Within r2SCAN ΔSCF, Al on Hf's site next to La on Hf's site in monoclinic HfO2 [P21/c] (charge -2, atom: Hf with 7 O at 2.06 to 2.30 Å, 3.3 Å from the defect) (remark: such values missed their lab check, which had only other elements; the frozen core may make Hf's shifts 10 to 20% too large) is found to have a ΔEB(Hf 4f) relative to the perfect crystal of -0.73 eV, a Hf 4f BE shift due to initial-state effects, relative to the perfect lattice of -0.71 eV and a core-hole screening component of the hafnium 4f XPS chemical shift vs. the defect-free crystal of -0.02 eV.

Within RPBE//r2SCAN+rVV10, the reaction O-GaEt2* + H2 → O-GaHEt* + C2H6 (co-reactant's ligand exchange; following O-H* + GaEt3 → O-GaEt2* + C2H6; the grafted Ga is bonded to one O and one OH of the surface) on α-cristobalite SiO2(101) with a single-silanol surface concentration of 4.9 × 10¹⁴ cm⁻² (computational cell spanning 1.63 nm^2) (remark: r2SCAN+rVV10 missed its lab check on barriers) is found to have an energy barrier relative to the adsorbed reactants of 1.61 eV, an ETS relative to the separated reactants of 1.65 eV, a reverse activation barrier Ea,r with respect to the adsorbed products of 2.22 eV and an overall energy barrier including desorption (largest rise from any state to a subsequent one) of 1.65 eV.